r2SCAN gives TiAlO₃ (space group R3m, rhombohedral) a largest spin moment on one atom of 0.891 μB and a median energy of the optical transitions of 4.854 eV.
r2SCANh predicts that ZnAc₂O₄ (space group I4/mmm, tetragonal) (+1% biaxial strain parallel to (001)) has a calculated band gap of 2.31 eV.
MACE-MPA-0 (machine-learned potential) predicts that AgHgInTe₃ (space group Cm, monoclinic) has a volume of 35.8 Å³ per atom.
MS1 predicts that CoFe₃N₄ (space group Pmm2, orthorhombic) has a density of states within about 0.4 eV of the Fermi level of 0.392 states/eV per atom.
optB88-vdW predicts that ordered Hf₀.₂₅Zr₀.₇₅O₂ (space group I-42m, tetragonal) has a calculated band gap of 4.18 eV.
r2SCAN gives Ba₃Au₄In₂ (space group C2/m, monoclinic) (-0.8% [010] uniaxial strain) a volume of 29.5 Å³ per atom.
MACE-MPA-0 (machine-learned potential) predicts that ZnAsP (space group P3m1, trigonal) has a lowest optical phonon at the zone centre (negative if imaginary) of 84.10 cm⁻¹.
PBEsol gives Zn₂SnPbW₂O₁₂ (space group P-3, trigonal) (at the lattice parameters of Zn₂SnGeW₂O₁₂) a mean distance to the nearest neighbour of 1.929 Å and a mean distance from the Pb site to its 6 nearest neighbours of 2.127 Å.
PBEsol+SOC gives CsRbIrCl4Br2 (space group I-4m2) a largest spin moment on one atom of 0.175 μB and a largest orbital moment on one atom, in size of 0.264 μB.
r2SCAN gives TlIF₆ (space group R-3m, rhombohedral) an electron effective mass of 1.35 electron masses.
r2SCAN gives ordered Zr₀.₇₅Ti₀.₂₅Sb (space group P3m1, trigonal) an elastic constant C33 of 148.4 GPa, an elastic constant C44 of 92.27 GPa, a Poisson's ratio (Hill average) of 0.282, a longitudinal speed of sound in a polycrystal of 4.848 km/s, a transverse speed of sound in a polycrystal of 2.670 km/s and an elastic Debye temperature of 306.5 K.
HSE06+D3(BJ) gives HfTi2Te6 (space group P-31m) (+2.4% biaxial strain in the (0001) plane, other dimensions held) a calculated band gap of 0.00 eV.
BEEF-vdW predicts that ordered Ta₀.₅Nb₀.₅W₃ (space group Amm2, orthorhombic) (remark: doubtful: it includes the strain energy of another functional's geometry) has an energy relative to the P4/mmm order of 0.107 meV/atom.
CAM-B3LYP gives KBaAs (space group F-43m, cubic) a bulk modulus of 25 GPa.
r2SCAN+D3(BJ) gives CS₂ (carbon disulfide) (space group Cmce, orthorhombic) (at 4 GPa) (remark: doubtful) a hole mass (harmonic mean over directions) of 0.755 m_e.
HSE06 gives Y2BiO2 (space group I4/mmm) an elastic constant C33 of 117.3 GPa, an elastic constant C44 of 22.15 GPa, a Poisson's ratio (Hill average) of 0.303, a longitudinal speed of sound in a polycrystal of 4.176 km/s, a transverse speed of sound in a polycrystal of 2.221 km/s and an elastic Debye temperature of 271.7 K. In the lab, it shows a Debye temperature of 256 K (polycrystal, calorimetric, nominal x = 1.6 sample, low-temperature fit, specific heat).
MACE-MPA-0 (machine-learned potential) predicts that Zr₂WAg (space group P4/mmm, tetragonal) has an elastic constant C44 of 35.72 GPa, a Poisson's ratio (Hill average) of 0.360, a longitudinal speed of sound in a polycrystal of 3.990 km/s, a transverse speed of sound in a polycrystal of 1.867 km/s and an elastic Debye temperature of 231.9 K.
LDA predicts that HfTaSi₃C₅ (space group Cm, monoclinic) has a density of states within about 0.2 eV of the Fermi level of 0.206 states/eV per atom.
HSE06 predicts that corundum-type indium oxide (space group R-3c, rhombohedral) (applied [1-100]–[11-20] shear of +2.25%) has a calculated smallest direct gap of 2.737 eV, an energy relative to the unstrained cell of 1.479 meV/atom and a shear stress of 1.643 GPa. In the lab, unstrained In2O3 (cubic, Ia-3) shows a band gap of 2.8 eV.
optB86b-vdW+U predicts that Eu₂MgZnAl₆ (space group C222, orthorhombic) (+3% biaxial strain parallel to (100)) (remark: doubtful) has a density of states within about 0.2 eV of the Fermi level of 0.248 states/eV per atom.
PBEsol gives MnSO₄ (manganese sulfate) (space group Cmcm, orthorhombic) (applied [010]–[100] shear of +1.5%) a hole mass (harmonic mean over directions) of 1.236 m_e, a largest spin moment on one atom of 4.520 μB, an energy relative to the unstrained cell of 0.252 meV/atom and a shear stress of 0.450 GPa. Measurements on unstrained MnSO4 (orthorhombic, Cmcm) find an ordered moment of 4.8 μB (for Mn, 4.2 K).
r2SCAN+rVV10 gives CsInBiH (space group P3m1, trigonal) a formation energy of -0.36 eV per atom.
PBEsol predicts that TaRuCoAl (space group Pmmm, orthorhombic) has a magnetic moment of 0.16 μB per atom.
HSE12s predicts that C₅H₆N₂O₅ (space group P-1, triclinic) (remark: doubtful) has an electron effective mass of 6.02 electron masses.
SevenNet-l3i5 (machine-learned potential) gives NaYSSe (space group R3m, rhombohedral) (remark: without LO-TO splitting) a highest zone-center phonon of 251 cm⁻¹.
AM05 predicts that BaPbAl₄S₈ (space group P422, tetragonal) (+1.5% biaxial strain parallel to (100)) has a calculated smallest direct gap of 3.082 eV.
MACE-MPA-0 (machine-learned potential) predicts that TiCo₃CuAl (space group Amm2, orthorhombic) has a lowest optical phonon at the zone centre (negative if imaginary) of 86.09 cm⁻¹.
r2SCAN gives Sr₄Hf₃O₁₀ (space group I4/mmm, tetragonal) (+1% biaxial strain parallel to (110)) a volume of 14.6 Å³ per atom.
r2SCAN predicts that CoNi₂Cu₃Al₆ (space group Pm, monoclinic) has a bulk modulus of 157 GPa.
r2SCAN+D3(BJ)-ATM predicts that CO₂ (carbon dioxide) (space group Pbcn, orthorhombic) (at 3 GPa) (remark: doubtful) has a hole mass (harmonic mean over directions) of 2.353 m_e.
MACE-MPA-0 (machine-learned potential) predicts that KNaMgCdBi₂ (space group Pmm2, orthorhombic) has a volume of 32.7 Å³ per atom.
PET-OMAD-S (machine-learned potential) predicts that IrRh6Cd (space group P4/mmm) has a formation energy of 0.01 eV per atom.